DFT results

| Formula | Symmetry | System | Method | Remark | O 1s BE shift referenced to the same crystallographic site in the pristine host [eV] | O 1s core-level binding energy shift relative to the average over O sites in the perfect crystal [eV] |
|---|---|---|---|---|---|---|
| hexagonal La2O3 | P-3m1 | Al on La's site next to Hf on La's site, charge +1, atom: O with 1 Al at 1.80 Å, 1 Hf at 2.12 Å and 2 La at 2.48 to 2.49 Å, 1.8 Å from the defect | PBEsol ΔSCF on r²SCAN geometries | such values missed their lab check | 0.83 | 0.96 |